- Cd2Zn3SSe4 [R3m], In substituting for Cd (next to 3 S and 1 Se), 1 in 8: PBEsol+D3(BJ) calculated max. energy gap near EF 0.457 eV, calculated ε(lowest unoccupied) − ε(highest occupied) 0.000 eV
- MgZnSn3O8 [Cm], neutral O vacancy (site 1 of 6), 26-atom cell: HSE06 calculated max. energy gap near EF 2.467 eV, calculated ε(lowest unoccupied) − ε(highest occupied) 2.467 eV
- Cd3HgS2Se2 [R3m], Hg-site In (InHg), 1 in 4: HSE06 calculated max. energy gap near EF 0.819 eV, calculated ε(lowest unoccupied) − ε(highest occupied) 0.000 eV
- Mg2ScNbO6 [R3], S substituting for O (site 1 of 2), 1 in 24: HSE06 calculated max. energy gap near EF 4.051 eV, calculated ε(lowest unoccupied) − ε(highest occupied) 4.051 eV
- Bi2Cd9Mg6Se13 [Cm], middle pair: HSE06 calculated max. energy gap near EF 1.278 eV, calculated ε(lowest unoccupied) − ε(highest occupied) 1.278 eV
- Al2MgO6Ti [R3]: PBEsol calculated max. energy gap near EF 3.473 eV, calculated ε(lowest unoccupied) − ε(highest occupied) 3.473 eV
- Pb2Se5Sn4Te [P3m1], Sn-site Au (AuSn) (site 2 of 4), 1 in 12: r2SCAN+rVV10 calculated max. energy gap near EF 0.229 eV, calculated ε(lowest unoccupied) − ε(highest occupied) 0.000 eV
- Ga3InTe4 [P63mc]: HSE06+D3(BJ) calculated max. energy gap near EF 0.941 eV, calculated ε(lowest unoccupied) − ε(highest occupied) 0.941 eV
- CdCu2GeTe4 [I-42m], Cu-site Ag (AgCu), 1 in 8: GW (G0W0 from r2SCAN) calculated max. energy gap near EF 0.278 eV, calculated ε(lowest unoccupied) − ε(highest occupied) 0.264 eV
- t-hafnia: HSE06 calculated max. energy gap near EF 6.335 eV, calculated ε(lowest unoccupied) − ε(highest occupied) 6.335 eV; vs lab value: HfO2 (amorphous): band gap 5.7 eV (electron energy loss spectroscopy)
- Co2TeO3Cl2, sheet: HISS calculated max. energy gap near EF 3.888 eV, calculated ε(lowest unoccupied) − ε(highest occupied) 3.888 eV, highest spin magnetic moment among all atomic sites 2.674 Bohr magnetons
- alpha-tellurium dioxide [P41212]: r2SCAN+SOC calculated max. energy gap near EF 3.341 eV, calculated ε(lowest unoccupied) − ε(highest occupied) 3.341 eV; vs lab value: optical gap 3.75 eV (α)
- FHHgO [P212121]: HSE06+D3(BJ) calculated max. energy gap near EF 2.772 eV, calculated ε(lowest unoccupied) − ε(highest occupied) 2.772 eV
- Al2In3N8Sc3 [P3m1]: HSE06 calculated max. energy gap near EF 2.814 eV, calculated ε(lowest unoccupied) − ε(highest occupied) 2.814 eV
- In3SSeTe [P3m1], neutral Se vacancy defect (VSe) (site 2 of 2), 36-atom cell: HSEsol calculated max. energy gap near EF 0.762 eV, calculated ε(lowest unoccupied) − ε(highest occupied) 0.762 eV
- BeCdSe2 [I-42d]: HSE12s calculated max. energy gap near EF 2.870 eV, calculated ε(lowest unoccupied) − ε(highest occupied) 2.870 eV
- Ge2HfO8Si [Pm], Si-site Ag (AgSi), 1 in 4: r2SCAN calculated max. energy gap near EF 1.842 eV, calculated ε(lowest unoccupied) − ε(highest occupied) 0.489 eV
- NbO10TaV2 [P1], neutral O vacancy defect (Va_O) (site 7 of 10), 28-atom cell: HSE06 calculated max. energy gap near EF 2.062 eV, calculated ε(lowest unoccupied) − ε(highest occupied) 2.062 eV, total spin moment ms of the cell 2 Bohr magnetons, highest spin magnetic moment among all atomic sites 0.820 Bohr magnetons
- O6Sc2Sr3 [I4/mmm], Sr-site Na (NaSr) (8-fold site), 1 in 9: HSE06 (remark: doubtful: a hybrid seldom loses a moment, so this one has probably kept a false state from its start) calculated max. energy gap near EF 4.186 eV, calculated ε(lowest unoccupied) − ε(highest occupied) 0.000 eV, total spin moment ms of the cell 0.000 Bohr magnetons, highest spin magnetic moment among all atomic sites 0.000 Bohr magnetons
- α-strontium metasilicate, Si-site Ga (GaSi) (site 2 of 2), 1 in 6: TM calculated max. energy gap near EF 4.201 eV, calculated ε(lowest unoccupied) − ε(highest occupied) 0.020 eV
- GaLa3MnSe7 [P63], Se-site Te (TeSe) (site 2 of 3), 1 in 28: PBEsol (remark: not the ground state) calculated max. energy gap near EF 0.350 eV, calculated ε(lowest unoccupied) − ε(highest occupied) 0.350 eV
- InN6Sc3Y2 [Pm], Sc-site Ga (GaSc) (site 1 of 3), 1 in 6: vdW-DF3-opt2 calculated max. energy gap near EF 0.859 eV, calculated ε(lowest unoccupied) − ε(highest occupied) 0.859 eV
- In2Ga2BAs5 [Cm], neutral In interstitial, 50-atom cell: PBEsol+D3 calculated max. energy gap near EF 0.206 eV, calculated ε(lowest unoccupied) − ε(highest occupied) 0.000 eV
- S6SeZn7 [Imm2]: PBEsol calculated max. energy gap near EF 1.774 eV, calculated ε(lowest unoccupied) − ε(highest occupied) 1.774 eV
- As2Ga2InP [P3m1], P-site C (CP) (site 2 of 2), 1 in 8: r2SCAN0 calculated max. energy gap near EF 1.164 eV, calculated ε(lowest unoccupied) − ε(highest occupied) 0.000 eV
- magnesium metasilicate post-perovskite [Cmcm], Mg-site Se (SeMg), 25% Se: HSE06 calculated max. energy gap near EF 4.761 eV, calculated ε(lowest unoccupied) − ε(highest occupied) 4.761 eV; vs lab value: undoped MgSiO3 (enstatite, Pbca): band gap 8.8 eV (300 K, normal-incidence specular reflectance)
- Zn8S5Se3 [Pmm2]: PBEsol calculated max. energy gap near EF 1.417 eV, calculated ε(lowest unoccupied) − ε(highest occupied) 1.417 eV
- Cd2SSe [I41/amd]: HSE06 calculated max. energy gap near EF 0.656 eV, calculated ε(lowest unoccupied) − ε(highest occupied) 0.656 eV
- AlGa2P3 [P3m1]: HSE06@PBE calculated max. energy gap near EF 2.175 eV, calculated ε(lowest unoccupied) − ε(highest occupied) 2.175 eV
- Br6CdCsY [P312], neutral interstitial Li atom (Li_i), 27-atom cell: TPSS (remark: doubtful: the cell's symmetry or starting geometry may have kept it from a lower structure) calculated max. energy gap near EF 3.572 eV, calculated ε(lowest unoccupied) − ε(highest occupied) 0.000 eV
- lead(II) iodide (PbI2), nanosheet: HISS calculated max. energy gap near EF 3.441 eV, calculated ε(lowest unoccupied) − ε(highest occupied) 3.441 eV
- Ag3K2RbSb2 [R-3m]: PBEsol+D3(BJ) calculated max. energy gap near EF 1.162 eV, calculated ε(lowest unoccupied) − ε(highest occupied) 1.162 eV